Formula	Symmetry	Case	Method	Remark	Result
monoclinic cobalt diantimonide	-	(0 0 1) surface plane, slab thickness = 5.8 Å	r2SCAN meta-GGA	-	density of states within about 0.2 eV of the Fermi level 0.500 states/eV per atom
platinum digermanide	Pnnm	(0 0 1) surface plane, slab thickness = 7.3 Å	DFT (PBEsol)	-	density of states within about 0.2 eV of the Fermi level 0.528 states/eV per atom
gold	Fm3̄m	-	PBE+D4	-	density of states within about 0.2 eV of the Fermi level 0.288 states/eV per atom; mean Fermi velocity 13.24 10⁵ m/s
MnNi₂Ge₂	Cmcm	(0 0 1) surface plane, slab thickness = 4.8 Å	DFT-LDA	doubtful	density of states within about 0.2 eV of the Fermi level 1.450 states/eV per atom
vanadium dioxide(R)	-	-	DFT (PBEsol)	-	density of states within about 0.2 eV of the Fermi level 0.507 states/eV per atom; spin polarisation near the Fermi level 82.88 %; largest spin moment on one atom 1.016 μB
HfVSi	P4/nmm	(100) surface, 5.4 Å film	r2SCAN meta-GGA	-	density of states within about 0.2 eV of the Fermi level 0.879 states/eV per atom
FeB-type YPt	-	-	DFT (PBEsol)	-	density of states within about 0.2 eV of the Fermi level 0.568 states/eV per atom
AuNiSn	I4/mmm	(001) surface, 18.8 Å film	r2SCAN meta-GGA	-	density of states within about 0.2 eV of the Fermi level 0.679 states/eV per atom
NiAgIn3	P3m1	-	DFT-LDA	-	density of states within about 0.2 eV of the Fermi level 0.292 states/eV per atom
antimony	-	thin (0001)-oriented layer, approximately 15 Å thick, with Sn on the outermost Sb sites	DFT (PBEsol)	-	density of states within about 0.2 eV of the Fermi level 0.706 states/eV per atom
h-TiAl₂	-	(0 1 0) surface plane, slab thickness = 18.2 Å	DFT (PBEsol)	-	density of states within about 0.2 eV of the Fermi level 0.470 states/eV per atom
CuAlSe2	Amm2	sheet, 3 layers	LDA+SOC	-	density of states within about 0.2 eV of the Fermi level 0.202 states/eV per atom
TiNbB₂	Amm2	(0 1 0) surface plane, slab thickness = 4.9 Å	r2SCAN meta-GGA	-	density of states within about 0.2 eV of the Fermi level 0.916 states/eV per atom
NbMoCN	P3m1	(112̄0) surface plane, slab thickness = 4.4 Å	r2SCAN meta-GGA	-	density of states within about 0.2 eV of the Fermi level 0.390 states/eV per atom
TiAl4	C2/m	(100) surface, 3.6 Å film	DFT (PBE)	-	density of states within about 0.2 eV of the Fermi level 1.053 states/eV per atom
NiRu	P4/mmm	(1 1 0) surface plane, slab thickness = 7.2 Å	RPBE	-	density of states within about 0.2 eV of the Fermi level 1.718 states/eV per atom
L1₂-ordered AgPt₃	-	-	DFT (PBEsol)	-	density of states within about 0.2 eV of the Fermi level 0.909 states/eV per atom; mean Fermi velocity 4.321 10⁵ m/s
Pt₂GeSi	Pmc2₁	-	DFT (PBE)	-	density of states within about 0.2 eV of the Fermi level 0.245 states/eV per atom
ZrSnS₂Se₂	P2/m	2D slab, layer count 2	PBE+rVV10L	doubtful	density of states within about 0.2 eV of the Fermi level 0.143 states/eV per atom
bcc indium	-	-	DFT-LDA	-	density of states within about 0.2 eV of the Fermi level 0.451 states/eV per atom; mean Fermi velocity 15.04 10⁵ m/s
Ni3TeP3Cl3	R3	sheet, 1 layer	DFT-LDA	-	density of states within about 0.2 eV of the Fermi level 0.560 states/eV per atom
FeBiSbTe₄	R3m	-	optB88-vdW	-	density of states within about 0.2 eV of the Fermi level 0.685 states/eV per atom; spin polarisation near the Fermi level -70.02 %; largest spin moment on one atom 3.232 μB
iron(II) iodide	P3̄m1	2D slab, layer count 2	r2SCAN+rVV10	-	density of states within about 0.2 eV of the Fermi level 0.888 states/eV per atom; spin polarisation near the Fermi level -100 %; largest spin moment on one atom 3.506 μB
ScAuGe	P6₃mc	(112̄0) surface plane, slab thickness = 4.4 Å	WC	-	density of states within about 0.2 eV of the Fermi level 0.390 states/eV per atom